Simulation summary

According to DFT-PBEsol, TaNb3Ni8Cu4 [Fmm2] (at 2.5 GPa) has a volume of 12.1 Å³ per atom.

According to MACE-MPA-0 (machine-learned potential), Fe$_5$Pt$_3$ [I4/mmm] has a lowest optical phonon at the zone centre (negative if imaginary) of 83.14 cm⁻¹.

According to DFT-r2SCAN, LaCuGe [P$\bar{6}$m2] (+1.5% equibiaxial strain in (0001), other strain components zero) has a lowest optical phonon at the zone centre (negative if imaginary) of 102.4 cm⁻¹.

At the DFT (LDA) level, KF [Fm$\bar{3}$m] (remark: doubtful) shows a hole mass (harmonic mean over directions) of 2.403 m_e.